Computed values

According to r2SCAN+rVV10, the reaction B-O + H2O → B-OH + H-O of one molecule with one B-O bond in borophosphosilicate glass with three B and two P to 14 Si (modelled as Si28B6P4O75) (at one 1.36 Å bond picked for a low product, with the attacked B bonded to 3 O, and the leaving O to 1 B and 1 Si at an angle of 149° to the bond, with the molecule beside it, before it reacts) (remark: the glass is a bond-switching model) has a distance between the attacked B and the leaving O of 1.37 angstrom, a d(B–O) between the attacked atom and the O from the molecule of 2.88 angstrom, a distance between the attacking molecule's oxygen and the transferring hydrogen of 0.97 angstrom and an interatomic distance between the departing O and the migrating H of 4.37 angstrom.